{"formula": "aqueous cleavage of the In-O bond of In(OH)2(H2O)-OGa(OH)2(H2O) (a cluster model of an oxide of In, Ga, Zn or Sn, such as IGZO or ITO) by H2O2 (keeping its O-O bond)", "case": "3 additional explicit waters, etchant concentration 1 mol/L, via initial coordination of the entering group to the metal", "xc": "LC-ωPBE-D3(BJ)/SMD//B3LYP-D4", "remark": "this method missed its lab check; the metal has fewer neighbors than in many solids, so may react far more easily than its film; the metal may hold too few waters; ωB97M-V's barriers on metals are below measured ones; forms with a further bridge, which can be much lower, were left out", "largest free energy barrier at 25 °C measured from the reactants or any preceding minimum [kJ/mol]": 41.4, "log10 of the per-bond transition state theory rate in s⁻¹ at 25 °C in 1 M etchant": 5.5}
{"formula": "the reaction CO* → C* + O* on Rh(211) precovered with 7.5 O per nm²", "case": "1.07 nm² cell", "xc": "RPBE//rev-vdW-DF2", "remark": "the layer rearranges into a higher form than its reference, and a lower one may exist; the barrier may be too low, as DFT didn't follow the whole path", "E_TS − E_IS, with the adsorbed reactant as initial state [eV]": 3.19, "reverse E_a relative to isolated adsorbed products [eV]": 1.63, "E_TS relative to the gas-phase reactant [eV]": 1.97, "TS energy shift, covered minus clean surface, gas-referenced [eV]": 1.66}
{"formula": "Mg atom occupying an Ta site in amorphous Ta2N", "case": "averaged over the different sites", "xc": "r²SCAN", "remark": "not checked against measurements; a learned potential made the glass; sites were chosen for an easy hop of the host's atom", "solute–vacancy binding energy for an adjacent Ta vacancy (positive = attraction) [eV]": 0.44}
{"formula": "β-phase Si3N4(0001) covered by 6.0 OH and 6.0 NH per nm²", "case": "reaction N-H* + MoOF4 → N-MoOF3* + HF, 1.50 nm² supercell, gas pressure 10 Pa", "xc": "transition-state theory on optB88-vdW//r2SCAN+rVV10", "remark": "r2SCAN+rVV10 missed its lab check on sticking probabilities; a lower path may exist; includes a surface proton's move; other bonds change too; the slab has a lower form; with estimated vibrations", "base-10 logarithm of the per-site net rate in s⁻¹ at 150 °C, assuming no competing reactions": -15.8, "base-10 logarithm of the per-site net rate in s⁻¹ at 250 °C, assuming no competing reactions": -12.6, "base-10 logarithm of the per-site net rate in s⁻¹ at 350 °C, assuming no competing reactions": -10.6, "base-10 logarithm of the per-site net rate in s⁻¹ at 450 °C, assuming no competing reactions": -9.0}
{"formula": "4H-CSi", "case": "S substituting for C, 4H phase, 1×10²⁰ cm⁻³ defects on C h sites, charge state +2, without free-carrier scattering", "xc": "PBEsol (partly with r2SCAN force constants) + T-matrix and Boltzmann transport", "remark": "the same calculation in r2SCAN missed its lab check on dopants that give free carriers; the defect's scattering is probably a little low", "κ_lat perpendicular to c at 300 K [W/m·K]": 282, "c-axis lattice thermal conductivity κ_L at 300 K [W/m·K]": 250}
{"formula": "Ag at the (10-12)[1-210] symmetric tilt grain boundary in hcp Ru", "case": "substituting for Ru, 5.84 solute atoms per nm²", "xc": "LAK + Landauer transport", "remark": "the same calculation in r2SCAN missed its lab check on pure metals' clean boundaries; may not be converged", "excess specific resistance relative to the clean boundary [fΩ m²]": 0.325, "specific resistance [fΩ m²]": 0.875, "1 − T̄ (T̄ = mean electron transmission probability) [%]": 60.5, "areal Landauer conductance [×10¹⁵ S/m²]": 0.6908}
{"formula": "Si", "case": "substitutional Mn, charge +1, spin 1, about Td symmetry, nucleus: Si with 3 Si at 2.35 Å and 1 Mn at 2.49 Å, 2.49 Å from the atom with the most spin, mean of 4 alike", "xc": "DD-PBE0 on HSE06 geometries", "remark": "may be spin-contaminated; the isotropic part lacks core polarization", "²⁹Si isotropic hyperfine coupling constant [MHz]": 44.9, "anisotropic part b of the silicon-29 hyperfine interaction (where A∥ = a + 2b) [MHz]": 11.5}
{"formula": "GaInO4Zn", "sg": "P2/m, #10", "case": "complex of Li substituting for Zn and antisite Zn on the Ga sublattice, cation-ordered structure, lowest-energy configuration for each charge state", "xc": "HSE", "remark": "not checked against measurements", "lowest eigenvalue of the elastic dipole tensor in charge state 0 (positive for lattice expansion) [eV]": 2.9, "P_2 (q = 0), elastic dipole tensor eigenvalue with P_1 ≤ P_2 ≤ P_3 (positive for expansion) [eV]": 5.0, "maximum eigenvalue of the elastic dipole tensor P_ij for q = 0 (positive = expansive) [eV]": 13.3}
{"formula": "amorphous indium gallium oxide with an atomic In:Ga ratio of 1:1", "case": "O atom (bonded to 1 In and 2 Ga; to 1 In and 3 Ga without the defect; 1.81 Å from the defect) at interstitial H (charge -1; as a hydroxyl; nearest metals In at 2.4 Å, Ga at 2.5 Å, In at 2.5 Å, In at 2.7 Å and Ga at 3.0 Å)", "xc": "r²SCAN", "remark": "not checked against measurements; a learned potential made the glass; metals trap two of the electrons, and in HSE06 such forms are almost never as stable as charge +1; includes a lasting rearrangement of the glass; without the cell's charged background, about 0.2 eV higher per unit of positive charge; with the core hole its sign may differ", "O 1s XPS binding energy shift (initial-state approximation) referenced to the mean of all O sites in the defect-free film [eV]": -0.42, "initial-state O 1s core-level shift (CLS) from the same atom's binding energy in the pristine structure [eV]": -0.37}
{"formula": "H2 on O-precovered Mo(110) (10.7 O/nm²)", "case": "supercell area of 1.12 nm²", "xc": "rev-vdW-DF2", "remark": "the layer has a lower arrangement that the search missed", "d(H_ads–Mo_surf), shortest [Å]": 1.95, "adsorbate H–H bond length [Å]": 0.84}
{"formula": "gaseous SnH2(NH2)", "case": "name: amidodihydridotin", "xc": "ωB97M-V//ωB97X-D3(BJ)", "weight of Sn-centered 5p orbitals in the vertical-ionization hole orbital [%]": 51, "weight of N-centered 2p orbitals in the vertical-ionization hole orbital [%]": 18, "weight of Sn-centered 5s orbitals in the vertical-ionization hole orbital [%]": 15, "weight of H-centered 1s orbitals in the vertical-ionization hole orbital [%]": 12, "root-mean-square (RMS) radius of the orbital from which the electron is removed in vertical ionization [Å]": 1.9}
{"formula": "amorphous-phase Ga2O3", "case": "O atom (bonded to 3 Ga; 3.01 Å from the defect) at an O vacancy (charge +2; the missing O was bonded to 3 Ga; nearest metals Ga at 2.4 Å, Ga at 2.4 Å, Ga at 3.0 Å, Ga at 3.2 Å and Ga at 3.5 Å)", "xc": "r²SCAN", "remark": "such values missed their lab check; a learned potential made the glass; includes a lasting rearrangement of the glass", "¹⁷O C_Q [MHz]": 4.97, "EFG tensor asymmetry": 0.28}
{"formula": "the aqueous cleavage of the Si-O bond of SiF3-OB(OH)2 (a cluster model of borosilicate glass) by acid hydrolysis with H3O⁺", "case": "3 further explicit waters, etchant at 1 mol/L, associative path", "xc": "LC-ωPBE-D3(BJ)/SMD//B3LYP-D4", "remark": "this method missed its lab check; no saddle was found, so a constrained structure stands in for it; probably too high, as the hydronium must stay beside the bond", "activation free energy from the separated reactants to the first transition state (Si–O bond formation) at 25 °C [kJ/mol]": 49.2}
{"formula": "(-111) face of Hf0.5Zr0.5O2 in the monoclinic P21/c phase", "case": "with water at a chemical potential of -1.5 eV from a free molecule's energy at 0 K, lowest termination found", "xc": "r2SCAN+rVV10", "remark": "not checked against measurements", "water coverage [H2O per nm²]": 2.3}
{"formula": "hafnon (HfO4Si)", "case": "H interstitial, M_tot = 1 μ_B at q = 0, M_tot = 0 μ_B at q = -1", "xc": "HISS + one-dimensional multiphonon theory with HSE06 coupling", "remark": "one charge is never the lowest (negative U); one vibration describes it poorly; other routes probably dominate; such values missed their lab check badly, and real capture can be far faster", "direct NMP hole capture cross section, 300 K, charge state -1 [cm²]": 1.7e-19}
{"formula": "the aqueous cleavage of the Al-Sb bond of Al(OH)2(H2O)-SbH2 (a cluster model of AlSb) by OH⁻", "case": "3 further explicit waters, etchant at 1 mol/L, hydrolysis", "xc": "ωB97M-V/SMD//B3LYP-D4", "remark": "this method missed its lab check; the metal has fewer neighbors than in many solids, so may react far more easily than its film; the metal may hold too few waters; ωB97M-V's barriers on metals are below measured ones", "electronic part (gas phase) of the Gibbs activation barrier at 25 °C [kJ/mol]": 20.0, "implicit-solvent correction to the activation free energy at 25 °C [kJ/mol]": 4.0, "ZPE correction to the activation free energy at 25 °C [kJ/mol]": -13.6, "thermal correction to ΔH‡ at 25 °C (ZPE not included) [kJ/mol]": -0.5, "entropic contribution (−TΔS‡) to the Gibbs free energy of activation at 25 °C [kJ/mol]": 0.9}
{"formula": "HfI3 bound to the Si-terminated (210) face of HfSi (unit cell with b < c < a)", "xc": "detailed balance with unit sticking on optB88-vdW//rev-vdW-DF2", "remark": "the same calculation in rev-vdW-DF2 missed its lab check on binding energies", "desorption rate constant at 200 °C, log10(k/s⁻¹)": -27.8, "desorption rate constant at 300 °C, log10(k/s⁻¹)": -19.9, "desorption rate constant at 400 °C, log10(k/s⁻¹)": -14.3}
{"formula": "regular Si-Si bond near the SiO2/Si(001) interface", "case": "0.2 Å into the amorphous SiO2 from interface 2, total charge 0, reaction: Si-Si + NH3 → Si-NH2 + H-Si", "xc": "r2SCAN+rVV10 + transition-state theory with a kT/h prefactor", "remark": "one path at one site in one model; the bonds that change differ from those named; not checked against measurements", "log10 of the ZPE-corrected forward rate constant in s⁻¹ at 125 °C": -21.5, "log10 of the ZPE-corrected forward rate constant in s⁻¹ at 400 °C": -7.2, "common logarithm of the zero-point-corrected back-reaction rate in s⁻¹ at 125 °C": 3.6, "common logarithm of the zero-point-corrected back-reaction rate in s⁻¹ at 400 °C": 7.7}
{"formula": "MgAl2O4 spinel", "sg": "Fd-3m", "case": "Cr on Al's site", "xc": "DD-RSH-CAM", "remark": "less sure for a partly filled d or f shell; the host's gap may be too wide; this method missed its lab check", "(0/+) charge transition level above the VBM [eV]": 2.02, "(0/+) charge transition level below the CBM [eV]": 7.22, "(-/0) charge transition level above the VBM [eV]": 7.21, "(-/0) charge transition level below the CBM [eV]": 2.03}
{"formula": "splitting of SiIN(CH3)2* into N(CH3)2* and SiI* on the NbSi2(10-12) surface with silicon as the outermost layer", "xc": "harmonic transition-state theory on optB88-vdW//rev-vdW-DF2", "remark": "the same calculation in rev-vdW-DF2 missed its lab check on barriers; a pose with a barely broken bond is lower", "log10 of the reverse rate constant in s⁻¹ at 300 °C, per site at unit coverages": 7.1}
{"formula": "OZn", "case": "complex of Cu substituting for Zn and F substituting for O, +1 charge state, S = 1/2, symmetry close to Cs", "xc": "PBEsol on HSE06 geometries", "integrated spin density summed over all Cu sites [electrons]": 0.55, "integrated spin density summed over all F sites [electrons]": 0.00, "integrated spin density summed over all O sites [electrons]": 0.40, "integrated spin density summed over all Zn sites [electrons]": 0.05}
{"formula": "H_i in the interfacial region of Si3N4 on Si(001)", "case": "7.2 Å into Si from interface 1, 2 Si bonds at q = +1, 1 Si bonds at q = -1", "xc": "r²SCAN", "remark": "one site in one model; a metastable level in HSE06; the same calculation in HSE06 missed its lab check", "Fermi energy relative to the Si VBM at which charge states +1 and 0 are equally stable [eV]": 0.63, "Fermi energy relative to the Si VBM at which charge states 0 and -1 are equally stable [eV]": 0.49}
{"formula": "the reaction Co(tmeda)Cl2* + SiI3* → Co(tmeda)Cl* + SiClI3* on Si-terminated CoSi2(111)", "case": "tmeda: tetramethylethylenediamine", "xc": "harmonic transition-state theory on rev-vdW-DF2", "remark": "this method missed its lab check on barriers; close to its periodic image, so may depend on the cell's size; the path may rise further; the barrier may be far too high, as the path may not begin at the reactant's lowest pose; only an estimate, as no saddle converged", "common logarithm of the rate constant of the forward reaction in s⁻¹ per site, at 200 °C and unit coverages": -3.9, "common logarithm of the rate constant of the forward reaction in s⁻¹ per site, at 300 °C and unit coverages": -1.2, "common logarithm of the rate constant of the forward reaction in s⁻¹ per site, at 400 °C and unit coverages": 0.6, "log10 of the reverse rate constant in s⁻¹ at 300 °C, per site at unit coverages": 1.6}
{"formula": "an adatom of Pt on free-standing monolayer 1T-HfS2", "xc": "rev-vdW-DF2", "remark": "not checked against measurements", "uncharged-defect formation energy (μ_Pt from bulk fcc Pt) [eV]": 1.28}
{"formula": "Sc in place of Hf at the 180° domain wall on (100) in polar orthorhombic (Pca21) Hf0.5Zr0.5O2", "case": "with the tetragonal pattern reversed and the polar layers in register, cations ordered in planes that alternate along c, charge -1, defect at (0, 0, 0) of the non-polar parent's cell, one defect per 51 Å² of wall", "xc": "HSE06 on r2SCAN+rVV10 geometries", "remark": "not checked against measurements; uncorrected for its images' field, which can attract the wall", "domain-wall binding energy of the defect (positive = bound) [eV]": 0.073, "absolute value of the defect energy difference between the two domains [eV]": 0.007}
{"formula": "the reactant complex of the gas-phase protolysis TaCl5 + HN(CH3)2 → Ta(N(CH3)2)Cl4 + HCl", "case": "singlet", "xc": "r2SCAN-D4//ωB97X-D3(BJ)", "remark": "not checked against measurements", "enthalpy change from the free reactants at 298 K [kJ/mol]": -121.2}
{"formula": "isolated neutral Mg–V diatomic system", "case": "lowest-energy electronic solution found, vs. two non-interacting atoms", "xc": "scalar-relativistic Hartree-Fock", "remark": "not checked against measurements", "E_int at R = 0.15 Å [eV]": 9682.7, "E_int at R = 0.2 Å [eV]": 5530.4, "E_int at R = 0.25 Å [eV]": 3476.4, "E_int at R = 0.3 Å [eV]": 2364.7, "E_int at R = 0.35 Å [eV]": 1663.7, "E_int at R = 0.4 Å [eV]": 1159.0}
{"formula": "Br⁻ formation from gaseous CoCl2Br by electron-induced ion-pair dissociation, leaving CoCl2⁺", "xc": "CCSD(T)//ωB97X-D3(BJ)", "remark": "not checked against measurements; some of this molecule's thresholds have a large triples correction", "thermochemical threshold at 0 K [eV]": 8.63}
{"formula": "SiCl2F adsorbed on Ni-terminated δ-Ni2Si(100) (axes b < a < c)", "xc": "rev-vdW-DF2", "remark": "this method missed its lab check", "formation energy ΔE_f with respect to gaseous HF, SiH4, HCl and H2 [eV]": -4.31}
{"formula": "gaseous Mo(CO)3", "case": "name: tricarbonylmolybdenum", "xc": "ωB97X-D3(BJ)", "q_Hirshfeld(Mo) [e]": 0.50, "Hirshfeld group charge per coordinated carbonyl [e]": -0.17}
{"formula": "α-cristobalite SiO2(101) surface with a single-silanol density of 4.9 nm⁻²", "case": "reaction O-HfBr3* + H2O → O-HfBr2(OH)* + HBr (co-reactant's ligand exchange; following O-H* + HfBr4 → O-HfBr3* + HBr; the grafted Hf is bonded to one O and one OH of the surface), 1.63 nm² supercell", "xc": "transition-state theory on HSE06-D3(BJ)//r2SCAN+rVV10", "remark": "r2SCAN+rVV10 missed its lab check on barriers; the products lie above the transition state", "log10(k/s⁻¹) from the adsorbed state at 400 °C": 7.0}
{"formula": "pristine TiN(100)", "case": "Cl atom (bonded to Al, and to Ti of the surface; one of 3 alike) of intact adsorbed AlCl3, areal coverage of 0.86 per square nanometer", "xc": "PBEsol ΔSCF on r2SCAN+rVV10 geometries", "remark": "its lab check passed, but had no case like this", "binding energy of the Cl 2p3/2 photoemission line (zero at the Fermi level, calibrated using one measured line) [eV]": 200.22}